Calculated properties

In₃BAs₄ (Pm), uniaxial strain ∥ [010]: +4.5%
functional: RPBE
calculated band gap: 0.0 eV

orthorhombic germanium monosulfide
functional: TPSS
calculated band gap: 1.2 eV
experimental value: band gap 1.77 eV (298 K)